Computed values

Br diffusing interstitially in Mo in Im-3m (under 1 bar each of HBr and H2, as if the solution stayed dilute and no compound formed) was studied in r2SCAN + harmonic transition-state theory (remark: not checked against measurements; the small cell strains the interstitial, raising its energy; the small cell strains the saddle, raising its energy; rough, as the barrier is comparable to kT), where its log₁₀[Φ/(atoms m⁻¹ s⁻¹)] at 100 °C equals -108.4, its log₁₀[Φ/(atoms m⁻¹ s⁻¹)] at 400 °C equals -52.8 and its log₁₀[Φ/(atoms m⁻¹ s⁻¹)] at 800 °C equals -26.9.
Within HSE06, a vacancy of O in β-Ga2O3 in C2/m (charge +1, spin 1/2, on the O site with 3 Ga at a mean 1.91 Å, about Cs symmetry, nucleus: Ga with 5 O at 1.90 to 2.03 Å, 3.49 Å from the atom with the most spin, mean of 2 alike) (remark: this charge is never the stable one; the isotropic part lacks core polarization) is found to have a ⁶⁹Ga A-tensor eigenvalue of least magnitude of 81.7 MHz, a gallium-69 hyperfine parameter along the principal axis of second-strongest coupling of 82.0 MHz and a largest-magnitude principal value of the ⁶⁹Ga hyperfine tensor of 104 MHz.
Within PBEsol on HSE06 geometries, an O vacancy with added 2 F (charge 0; 0.5 Å into the amorphous Al2O3 from the interface; nearest its centre are F at 0.9 Å, F at 1.4 Å and Al at 1.6 Å) in a stack of amorphous Al2O3 on amorphous InGaZnO4 (remark: atoms' shifts narrowly missed their lab check; one small model of the interface; includes a wider rearrangement of the stack; atoms move off their sites) is found to have a defect-induced initial-state ΔE<sub>B</sub>(Zn 2p) for one atom at a distance of 3.5 Å from the defect center of 0.95 eV and a defect-induced initial-state ΔE<sub>B</sub>(O 1s) for one atom at a distance of 3.9 Å from the defect center of 0.60 eV.
Within r2SCAN+rVV10, Hf(NEt2)4 adsorbed on amorphous SiO2 with 4.1 Si-CH3 per nm² (coverage 0.34 per nm², intact) (remark: one small patch, and a learned potential made the glass) is found to have a net Bader charge of the adsorbate of 0.01 e and a vacuum level shift upon adsorption of 0.09 eV.
The exchange of a host Al atom with a neighboring Al vacancy in AlZr in Cmcm (2.64 Å jump with fractional vector 0, -0.14, 0.5) was studied in r²SCAN (remark: not checked against measurements; not relaxed in its magnetic state), where its migration barrier equals 1.12 eV.
the step in which surface-bound Al(CH<sub>3</sub>CH(CH<sub>2</sub>)CH<sub>3</sub>)3 and RhCl(CO)<sub>2</sub> react to leave Al(CH<sub>3</sub>CH(CH<sub>2</sub>)CH<sub>3</sub>)3Cl and Rh(CO)<sub>2</sub> bound to the (110) face of RhAl terminated by aluminum and rhodium was studied in optB88-vdW//rev-vdW-DF2 (remark: this method puts whole depositions too far uphill), where its reaction energy relative to isolated adsorbed species, without coadsorbate interactions equals -0.48 eV.
Within one-shot HSE06 on r2SCAN+rVV10 orbitals and geometries, a slab model of the orthorhombic Pca21 HfO<sub>2</sub> (101) surface (free-standing, 8 cation layers) (polar axis c, with 1 × (F⁻ added on the positive face and O replaced by F on the negative face) per 36 Å² cell) (remark: not checked against measurements; the k-mesh can miss a band edge) is found to have an electron affinity χ of the positively poled surface, referenced to the bulk conduction band minimum of 1.68 eV and an EA (bulk band edge, negative polar face) of 2.29 eV.
Within LAK on r2SCAN geometries, the 24 Zn atoms in amorphous In-Ga-Zn oxide (In:Ga:Zn = 1:3:2) (defect-free, quenched sample 7) (remark: such values missed their lab check; a learned potential made the glass) is found to have an average magnitude of the ⁶⁷Zn quadrupole coupling constant C_Q over all Zn atoms of 24.1 MHz, a mean abs(C_Q) of ⁶⁷Zn (21 sites, Zn–O CN = 4) of 25.1 MHz and a mean abs(C_Q) of ⁶⁷Zn (3 sites, Zn–O CN = 5) of 16.9 MHz.
Within ωB97M-V//ωB97X-D3(BJ), the gas-phase dissociation SiMe2Cl2⁻ → SiMe2Cl⁻ + Cl (remark: not checked against measurements; the ion is at best metastable) is found to have an energy of dissociation at 0 K of 3.24 eV.
Within HSE06 on r2SCAN+rVV10 geometries, polar orthorhombic (Pca21) ZrO2 with Sr on 6.25% of the cation sites and compensating vacancies on 3.12% of the O sites (stress-free, one quasi-random Zr30Sr2O62 cell, lowest unconstrained path found for polarization reversal in 32 formula units) is found to have a theoretical VBM–CBM gap (at the transition state) of 5.2 eV.
Within HSE06 + transition-state theory with r2SCAN prefactors, hydrogen interstitial (H_i) in amorphous In-Zn oxide with In:Zn = 1:2 (mean over samples) (remark: a learned potential made the glass; the activation energy is too high, to judge by measurements) is found to have an activation energy for defect diffusion (charge +1, 100–400 °C) of 1.26 eV.
Within rev-vdW-DF2 with spin-orbit coupling, 4-layer WS<sub>2</sub> with AbA CaC AcA CaC stacking (sites lettered from the bottom, anions in capitals) (remark: not checked against measurements) is found to have a theoretical VBM–CBM gap of 1.0 eV.
Within LAK + Boltzmann transport with a constant mean free path, Pt2Mo-type Ni<sub>2</sub>V in Immm (r2SCAN structure, axes a < b < c) (remark: the same calculation in r2SCAN missed its lab check; so anisotropic that a polycrystal's value can lie far from the mean) is found to have a 295 K Hall concentration (unsigned, from the mean Hall coefficient) of 18.2 ×10²² cm⁻³ and a Hall mobility per nm of mean free path at 295 K of 0.492 cm² V⁻¹ s⁻¹.
the H-transfer step from adsorbed CH<sub>3</sub>CH<sub>2</sub>OH to the W(110) surface, CH<sub>3</sub>CH<sub>2</sub>OH* → CH<sub>2</sub>CH<sub>2</sub>OH* + H* was studied in harmonic transition-state theory on RPBE//rev-vdW-DF2, where its lg(k<sub>fwd</sub>/s⁻¹) at 200 °C equals 3.4, its lg(k<sub>fwd</sub>/s⁻¹) at 300 °C equals 4.9, its lg(k<sub>fwd</sub>/s⁻¹) at 400 °C equals 5.9, its log10 of the reverse reaction rate per site in s⁻¹ at unit coverages and 300 °C equals 2.8 and its base-10 logarithm of the reactive sticking coefficient at 300 °C equals -9.5.
Within PBEsol ΔSCF on r2SCAN+rVV10 geometries, a C atom (bonded to 2 H and 2 C; one of 2 alike) of intact adsorbed Ru(EtCp)2 on clean (111) surface of rhodium (coverage 1.01 per nm²) (remark: not checked against measurements; partly dissociated, with a bond stretched by over 18%) is found to have a core-level C 1s binding-energy shift (relative to C bonded to 2 H and 2 C in gaseous Ru(EtCp)2, after adding the adsorbate-free surface's work function) of -0.28 eV.
the third transition state in the aqueous cleavage of the Si-O bond of Si(OSiH3)2(OH)-OSiH3 (a cluster model of SiO2) by HF with HCl (3 further explicit waters, etchant at 1 mol/L, its parts already together, associative path; at this point: H transfer) was studied in ωB97M-V/SMD//B3LYP-D4 (remark: a structure keeps a stray imaginary mode), where its Wiberg bond order between the central Si and the leaving O equals 0.41, its IAO-derived charge of the silicon center equals 1.93 e and its intrinsic atomic orbital (IAO) charge of the departing oxygen equals -0.85 e.
gaseous CoMe2⁺ (triplet, cation of: dimethylcobalt) was studied in ωB97X-D3(BJ), where its zero-point energy E<sub>ZP</sub> equals 1.942 eV.
A Co atom (bonded to 7 C, and to 2 Ir of the surface) of intact adsorbed CoCp(CO)2 on O-covered Ir(111) (0.25 ML, fcc sites, 2×2) (coverage 0.98 per nm²) was studied in RPBE ΔSCF on r2SCAN+rVV10 geometries (remark: not checked against measurements; partly dissociated, with a bond stretched by over 18%; at best metastable, as a reacted form is lower; a bond of the surface opens; less sure for a transition metal in a compound), where its core-level Co 2p3/2 binding-energy shift (relative to Co bonded to 7 C in gaseous CoCp(CO)2, after adding the adsorbate-free surface's work function) equals -2.12 eV.
the dissociation of gaseous Si(NiPr<sub>2</sub>) into Si and NiPr<sub>2</sub> was studied in PBE0-D3(BJ)//ωB97X-D3(BJ) (remark: not checked against measurements), where its bond dissociation energy D_0 equals 3.82 eV.
Within harmonic transition-state theory on RPBE//rev-vdW-DF2, the surface reaction Al(CH₃CH(CH₂)CH₃)3F(ads) + RuF₄(ads) → Al(CH₃CH(CH₂)CH₃)2F(ads) + Ru(CH₃CH(CH₂)CH₃)F₄(ads) on RuAl(100) with Al termination (remark: the barrier may be too low, as DFT didn't follow the whole path) is found to have a log10 k<sub>fwd</sub> (s⁻¹ per site, unit coverages) at 200 °C of -1.2, a log10 k<sub>fwd</sub> (s⁻¹ per site, unit coverages) at 300 °C of 1.1, a log10 k<sub>fwd</sub> (s⁻¹ per site, unit coverages) at 400 °C of 2.8 and a log10 of the reverse reaction rate per site in s⁻¹ at unit coverages and 300 °C of 1.3.
near-interfacial V_O defect with one F atom added, a-HfO<sub>2</sub> on a-InGaZnO<sub>4</sub> (0.0 Å into the amorphous HfO2 from interface 1) was studied in r²SCAN (remark: one site in one model; includes a wider rearrangement of the stack; a lower structure may be missing; not checked against measurements), where its E<sub>B</sub>, positive when bound, relative to interstitial F 5.5 Å deep in amorphous HfO<sub>2</sub>, E<sub>F</sub> = E<sub>VBM</sub> of amorphous InGaZnO<sub>4</sub> equals -0.85 eV, its binding energy (positive if bound) relative to interstitial F 5.5 Å into the amorphous HfO<sub>2</sub>, Fermi level at mid-gap of amorphous InGaZnO<sub>4</sub> equals 0.66 eV and its F binding energy relative to interstitial F 5.5 Å into a-HfO<sub>2</sub>, positive if bound, E<sub>F</sub> at the CBM of a-InGaZnO<sub>4</sub> equals 1.02 eV.
the gas-phase reaction Hf(MeCp)2(CH3)2 + cyclo[NHSiH2NHSiH2] → Hf(cyclo[NSiH2NHSiH2])(MeCp)2(CH3) + CH4 (second reactant: a molecular model of a silazane ring of two Si; surface modeled: silicon nitride) was studied in ωB97X-D3(BJ) (remark: a structure keeps a stray imaginary mode), where its ΔS of reaction at 1 bar and 298 K equals -39.6 J/(mol K) and its ZPE contribution to the enthalpy of reaction equals 2.6 kJ mol⁻¹.
interstitial Ru in amorphous Ta<sub>2</sub>O<sub>5</sub> (charge +1, Fermi level at mid-gap, mean over cells' lowest sites) was studied in HSE06 on r2SCAN geometries (remark: not checked against measurements; a learned potential made the glass), where its insertion energy relative to an isolated Ru atom equals -3.94 eV.
Within ωB97X-D3(BJ), the gas-phase reaction Mo(CO)5 + SiF(OH)(OSiH3)2 → MoH(OSiF(OSiH3)2)(CO)5 (second reactant: a molecular model of a silanol beside a fluoride; surface modeled: silica) (remark: the product's new H bridges the metal and a ligand's carbon) is found to have a ΔS of reaction at 1 bar and 298 K of -189.1 J/(mol K) and a ZPE contribution to the enthalpy of reaction of -3.0 kJ mol⁻¹.